When orthorhombic Sr4MnTiO8 in Cmmm is calculated with r2SCAN+U, the bulk modulus is 139 GPa.
When rhombohedral Ni2Cu3Al3 in R-3m is calculated with r2SCAN meta-GGA, the shear modulus is 58 GPa and the Young's modulus is 155 GPa.
We ran DD-r2SCANH with spin-orbit coupling on tetragonal ordered Cd0.75Zn0.25Te in I-42m and found that its calculated band gap is 1.68 eV.
When the cubic Mg17Ga12(310) surface in I-43m is calculated with r2SCAN meta-GGA, the surface energy is 0.70 J/m2.
When rhombohedral Cu3Se8 in R-3 is calculated with r2SCAN meta-GGA, the density is 6.02 g/cm³, the energy above competing phases is 76 meV/atom, the cohesive energy is 2.94 eV/atom and the states at Fermi level is 0.77 per eV per atom.
We ran r2SCAN meta-GGA on orthorhombic Al2BN3 in Cmc21 and found that its bulk modulus is 253 GPa.
We ran r2SCAN meta-GGA on cubic ordered BaHf0.5Zr0.5O3 in Fm-3m and found that its volume is 14.7 Å³/atom.
When the tetragonal SnO(001) surface in P4/ncc is calculated with r2SCAN+rVV10, the surface energy is 0.10 J/m2.
When hexagonal Ti2AuN in P63/mmc (rich: N) is calculated with r2SCAN meta-GGA, the surface energy of the lowest termination of the easiest face at the N-rich limit is 1.69 J/m² and the work function of the lowest termination of the easiest face at the N-rich limit is 4.04 eV.
When Gd2MoO6 in C2/c is calculated with r2SCAN meta-GGA, the density is 7.06 g/cm³, the energy above competing phases is -51 meV/atom and the cohesive energy is 6.56 eV/atom.
When trigonal ordered AgIn0.5Ga0.5O2 in P-3m1 is calculated with r2SCANh, the formation energy is -1.29 eV/atom.
We ran r2SCAN meta-GGA on trigonal Sc2HfN3 in P-3m1 and found that its volume is 11.4 Å³/atom.
We ran derived from HSE06, and from the study of self-trapping (r2SCAN+rVV10, with the carrier's self-interaction removed), with any spin-orbit correction on tetragonal MgAl2Se4 in I-4 and found that its calculated band gap, with any spin-orbit shift, less the depth of the self-trapped hole's level is 2.59 eV.
When MnSiN2 in Pna21 is calculated with r2SCAN meta-GGA, the magnetic moment is 0.00 μB/atom.
We ran r2SCAN meta-GGA on tetragonal ThCoNiGa2 in P4/nmm and found that its density is 9.66 g/cm³, its energy above competing phases is 46 meV/atom, its cohesive energy is 4.70 eV/atom and its states at Fermi level is 0.63 per eV per atom.
We ran r2SCAN+rVV10 on the rhombohedral Al2Ti3Se8Br2(01-12) surface in R-3m and found that its surface energy is 0.26 J/m2.